Computed values

HISS run on V_O defect in amorphous In-Ga-Zn oxide, In/Ga/Zn = 4/2/3, 168-atom sample no. 6, Fermi level at the conduction band minimum, against ½O2 (remark: a learned potential made the glass; not checked against measurements) finished: formation energy at the most stable site (charge 0) = 2.73 eV
HSE06 (relaxed in HSE06) run on amorphous gallium zinc oxide (Ga:Zn = 1:1 in atomic ratio) with interstitial hydrogen, 162-atom sample no. 3, Fermi level at the conduction band minimum, against ½H2 (remark: a learned potential made the glass; not checked against measurements; includes a lasting rearrangement of the glass) finished: formation energy at the most stable site (charge -1, as a hydroxyl beside two trapped electrons) = -0.28 eV
HSE06 (relaxed in HSE06) run on amorphous indium zinc oxide (In:Zn = 5:1 in atomic ratio) with interstitial hydrogen, 174-atom sample no. 5, Fermi level at the conduction band minimum, against ½H2 (remark: a learned potential made the glass; not checked against measurements; includes a lasting rearrangement of the glass) finished: formation energy at the most stable site (charge -1, as a hydroxyl beside two trapped electrons) = -0.16 eV
HISS run on oxygen vacancy in low-density amorphous InGaZnO4 (4.75 g/cm³), 168-atom sample no. 5, Fermi level at the conduction band minimum, against ½O2 (remark: a learned potential made the glass; not checked against measurements) finished: formation energy at the most stable site (charge +2) = 4.04 eV, formation energy at the most stable site (charge 0) = 2.88 eV
HSE06 hybrid DFT run on oxygen vacancy in amorphous indium–gallium oxide (In:Ga atomic ratio 2:1), 180-atom sample no. 7, Fermi level at the conduction band minimum, against ½O2 (remark: a learned potential made the glass; not checked against measurements) finished: formation energy at the most stable site (charge +2) = 1.37 eV, formation energy at the most stable site (charge 0) = 2.46 eV
DD-PBE0 run on interstitial H in amorphous In-Ga-Zn oxide (In:Ga:Zn = 1:4:1), 174-atom sample no. 7, Fermi level at the conduction band minimum, against ½H2 (remark: a learned potential made the glass; not checked against measurements; includes a lasting rearrangement of the glass) finished: formation energy at the most stable site (charge -1, as a hydroxyl beside two trapped electrons) = -0.01 eV
DD-PBE0 run on amorphous indium gallium zinc oxide (In:Ga:Zn = 4:1:1 in atomic ratio) with interstitial hydrogen, 174-atom sample no. 6, Fermi level at the conduction band minimum, against ½H2 (remark: a learned potential made the glass; not checked against measurements; includes a lasting rearrangement of the glass) finished: formation energy at the most stable site (charge -1, as a hydroxyl beside two trapped electrons) = -0.94 eV
HISS run on hydrogen interstitial in a-In2O3, 180-atom sample no. 6, Fermi level at the conduction band minimum, against ½H2 (remark: a learned potential made the glass; not checked against measurements; includes a lasting rearrangement of the glass) finished: formation energy at the most stable site (charge -1, as a hydroxyl beside two trapped electrons) = 0.20 eV
HSE06 (relaxed in HSE06) run on interstitial H in amorphous In-Zn oxide (In:Zn = 1:2), 156-atom sample no. 5, Fermi level at the conduction band minimum, against ½H2 (remark: a learned potential made the glass; not checked against measurements) finished: formation energy at the most stable site (charge +1) = -1.26 eV, formation energy at the most stable site (charge -1, counting only the hydride at -1) = 1.00 eV
r2SCAN meta-GGA run on amorphous indium gallium zinc oxide (In:Ga:Zn = 3:1:2 in atomic ratio) with interstitial hydrogen, 168-atom sample no. 4, Fermi level at the conduction band minimum, against ½H2 (remark: a learned potential made the glass; not checked against measurements) finished: formation energy at the most stable site (charge +1) = -1.51 eV, formation energy at the most stable site (charge -1, counting only the hydride at -1) = 1.09 eV
r2SCAN meta-GGA run on amorphous indium zinc oxide (In:Zn = 1:5 in atomic ratio) with interstitial hydrogen, 150-atom sample no. 5, Fermi level at the conduction band minimum, against ½H2 (remark: a learned potential made the glass; not checked against measurements) finished: formation energy at the most stable site (charge +1) = -1.14 eV, formation energy at the most stable site (charge -1, counting only the hydride at -1) = 1.02 eV
r2SCAN meta-GGA run on amorphous indium gallium oxide (In:Ga = 3:1 in atomic ratio) with interstitial hydrogen, 180-atom sample no. 2, Fermi level at the conduction band minimum, against ½H2 (remark: a learned potential made the glass; not checked against measurements) finished: formation energy at the most stable site (charge +1) = -1.59 eV, formation energy at the most stable site (charge -1, counting only the hydride at -1) = 1.14 eV
DD-PBE0 run on an O vacancy in amorphous In-Zn oxide (In:Zn = 1:1), 162-atom sample no. 2, Fermi level at the conduction band minimum, against ½O2 (remark: a learned potential made the glass; not checked against measurements) finished: formation energy at the most stable site (charge +2) = 2.12 eV, formation energy at the most stable site (charge 0) = 2.01 eV
r2SCAN meta-GGA run on an O vacancy in amorphous In-Ga-Zn oxide (In:Ga:Zn = 3:2:1), 174-atom sample no. 5, Fermi level at the conduction band minimum, against ½O2 (remark: a learned potential made the glass; not checked against measurements) finished: formation energy at the most stable site (charge +2) = 2.07 eV, formation energy at the most stable site (charge 0) = 2.66 eV
DD-PBE0 run on an O vacancy in amorphous In-Ga-Zn oxide (In:Ga:Zn = 1:3:6), 154-atom sample no. 7, Fermi level at the conduction band minimum, against ½O2 (remark: a learned potential made the glass; not checked against measurements) finished: formation energy at the most stable site (charge +2) = 3.83 eV, formation energy at the most stable site (charge 0) = 2.44 eV
HSE06 hybrid DFT run on oxygen vacancy in amorphous gallium–zinc oxide (Ga:Zn atomic ratio 1:2), 156-atom sample no. 5, Fermi level at the conduction band minimum, against ½O2 (remark: a learned potential made the glass; not checked against measurements) finished: formation energy at the most stable site (charge +2) = 3.26 eV, formation energy at the most stable site (charge 0) = 2.91 eV
r2SCAN meta-GGA run on oxygen vacancy in amorphous gallium–zinc oxide (Ga:Zn atomic ratio 5:1), 174-atom sample no. 6, Fermi level at the conduction band minimum, against ½O2 (remark: a learned potential made the glass; not checked against measurements) finished: formation energy at the most stable site (charge +2) = 3.15 eV, formation energy at the most stable site (charge 0) = 2.94 eV
HISS run on interstitial H in amorphous In-Ga oxide (In:Ga = 1:2), 180-atom sample no. 4, Fermi level at the conduction band minimum, against ½H2 (remark: a learned potential made the glass; not checked against measurements) finished: formation energy at the most stable site (charge +1) = -0.82 eV, formation energy at the most stable site (charge -1, counting only the hydride at -1) = 0.01 eV
r2SCAN meta-GGA run on oxygen vacancy in amorphous indium–zinc oxide (In:Zn atomic ratio 1:3), 153-atom sample no. 1, Fermi level at the conduction band minimum, against ½O2 (remark: a learned potential made the glass; not checked against measurements) finished: formation energy at the most stable site (charge +2) = 1.94 eV, formation energy at the most stable site (charge 0) = 2.76 eV
HSE06 (relaxed in HSE06) run on V_O defect in amorphous In-Ga-Zn oxide, In/Ga/Zn = 2/1/2, 161-atom sample no. 5, Fermi level at the conduction band minimum, against ½O2 (remark: a learned potential made the glass; not checked against measurements) finished: formation energy at the most stable site (charge 0) = 2.37 eV
r2SCAN meta-GGA run on amorphous indium gallium zinc oxide (In:Ga:Zn = 1:2:1 in atomic ratio) with interstitial hydrogen, 171-atom sample no. 7, Fermi level at the conduction band minimum, against ½H2 (remark: a learned potential made the glass; not checked against measurements) finished: formation energy at the most stable site (charge +1) = -0.87 eV, formation energy at the most stable site (charge -1, counting only the hydride at -1) = 0.59 eV
HISS run on an O vacancy in amorphous In-Ga-Zn oxide (In:Ga:Zn = 1:1:2), 162-atom sample no. 7, Fermi level at the conduction band minimum, against ½O2 (remark: a learned potential made the glass; not checked against measurements) finished: formation energy at the most stable site (charge +2) = 3.41 eV, formation energy at the most stable site (charge 0) = 3.10 eV
DD-PBE0 run on oxygen vacancy in amorphous gallium–zinc oxide (Ga:Zn atomic ratio 2:1), 168-atom sample no. 5, Fermi level at the conduction band minimum, against ½O2 (remark: a learned potential made the glass; not checked against measurements; corrected for the glass's own relaxation) finished: formation energy at the most stable site (charge 0) = 3.04 eV
r2SCAN meta-GGA run on V_O defect in amorphous In-Ga-Zn oxide, In/Ga/Zn = 10/1/1, 177-atom sample no. 7, Fermi level at the conduction band minimum, against ½O2 (remark: a learned potential made the glass; not checked against measurements) finished: formation energy at the most stable site (charge +2) = 1.13 eV, formation energy at the most stable site (charge 0) = 2.52 eV
HSE06 hybrid DFT run on an O vacancy in amorphous In-Zn oxide (In:Zn = 2:1), 168-atom sample no. 5, Fermi level at the conduction band minimum, against ½O2 (remark: a learned potential made the glass; not checked against measurements) finished: formation energy at the most stable site (charge 0) = 2.28 eV
HSE06 hybrid DFT run on an O vacancy in amorphous In-Ga-Zn oxide (In:Ga:Zn = 2:1:3), 162-atom sample no. 3, Fermi level at the conduction band minimum, against ½O2 (remark: a learned potential made the glass; not checked against measurements) finished: formation energy at the most stable site (charge 0) = 2.77 eV
HSE06 hybrid DFT run on amorphous indium gallium zinc oxide (In:Ga:Zn = 3:1:1 in atomic ratio) with interstitial hydrogen, 168-atom sample no. 2, Fermi level at the conduction band minimum, against ½H2 (remark: a learned potential made the glass; not checked against measurements) finished: formation energy at the most stable site (charge +1) = -1.35 eV, formation energy at the most stable site (charge -1, counting only the hydride at -1) = 1.01 eV
HISS run on V_O defect in amorphous In-Ga-Zn oxide, In/Ga/Zn = 2/1/1, 171-atom sample no. 3, Fermi level at the conduction band minimum, against ½O2 (remark: a learned potential made the glass; not checked against measurements) finished: formation energy at the most stable site (charge +2) = 2.66 eV, formation energy at the most stable site (charge 0) = 2.65 eV
HSE06 hybrid DFT run on interstitial H in amorphous Ga2O3, 180-atom sample no. 4, Fermi level at the conduction band minimum, against ½H2 (remark: a learned potential made the glass; not checked against measurements) finished: formation energy at the most stable site (charge +1) = -0.07 eV, formation energy at the most stable site (charge -1, counting only the hydride at -1) = -0.21 eV
DD-PBE0 run on V_O defect in amorphous In-Ga-Zn oxide, In/Ga/Zn = 5/1/3, 168-atom sample no. 4, Fermi level at the conduction band minimum, against ½O2 (remark: a learned potential made the glass; not checked against measurements) finished: formation energy at the most stable site (charge 0) = 2.61 eV
r2SCAN meta-GGA run on interstitial H in amorphous In-Ga-Zn oxide (In:Ga:Zn = 2:3:1), 174-atom sample no. 4, Fermi level at the conduction band minimum, against ½H2 (remark: a learned potential made the glass; not checked against measurements) finished: formation energy at the most stable site (charge +1) = -1.24 eV, formation energy at the most stable site (charge -1, counting only the hydride at -1) = 0.80 eV